According to ωB97M-V//ωB97X-D3(BJ), the gas-phase dissociation ZnF → Zn + F (remark: not checked against measurements) has a bond dissociation energy at 0 K of 2.89 eV.
According to ωB97M-V//ωB97X-D3(BJ), the gas-phase dissociation Si(GeH3)(OMe)3 → Si(OMe)3 + GeH3 (remark: not checked against measurements) has a bond dissociation energy at 0 K of 3.33 eV.
According to CCSD(T)//ωB97X-D3(BJ), the gas-phase dissociation Si(vinyl)F3 → Si(vinyl)F2 + F (remark: not checked against measurements) has a bond dissociation energy at 0 K of 7.08 eV.
According to PBE0-D3(BJ)//ωB97X-D3(BJ), the gas-phase dissociation Al(iBu)Cl2 → Al(iBu)Cl + Cl (remark: not checked against measurements) has a bond dissociation energy at 0 K of 4.95 eV.